Calculated properties

Within r²SCAN, near-interface N_O in an a-SiO₂/a-InGaZnO₄ stack (0.8 Å from interface 1 in a-InGaZnO₄, coordinated by 1 Ga, 1 In and 1 Si) (remark: one site in one model; a metastable level in HSE06; the glass itself may hold the carrier; includes a wider rearrangement of the stack; the same calculation in HSE06 missed its lab check) is found to have a Fermi level above the amorphous InGaZnO₄ VBM at which charge states +1 and 0 have equal formation energy of 0.69 eV.